Computed values

Crystal  Space group  Case  Method  Remark  Result
β-Ga2O3  -  Au substituting for Ga, 4i site at (0.34, 0, 0.19), under the growth conditions most favorable for the defect  r2SCAN with HSE06 band edges  -  defect formation enthalpy with the Fermi energy at midgap 3.07 eV
CuGaTeS  Cc  Ga vacancy defect  HSE06  further charges may be stable  transition level ε(2−/1−) measured from the VBM 0.60 eV; transition level ε(2−/1−) measured down from the CBM 1.03 eV; transition level ε(3−/2−) measured from the VBM 1.13 eV; transition level ε(3−/2−) measured down from the CBM 0.49 eV
Bi2P4O13  C2/c  (20-1) surface, top layer O, then O and 2 O, from the bulk band edges  r2SCAN  -  CBM depth below vacuum 3.36 eV
CaCN2  R-3m  interstitial H  r2SCAN with HSE06 band edges  -  transition level ε(1−/1+) measured from the VBM 2.64 eV; transition level ε(1−/1+) measured down from the CBM 2.18 eV